With N12, we obtain for Ge<sub>6</sub>SnTe<sub>8</sub> (space group R-3, #148) (remark: doubtful: it includes the strain energy of another functional's geometry) an E<sub>f</sub> of 0.0 eV/atom.
Calculations on Ag5In4 (space group P-1) with r2SCAN+D3(BJ) yield an E<sub>f</sub> of 0.0 eV/atom.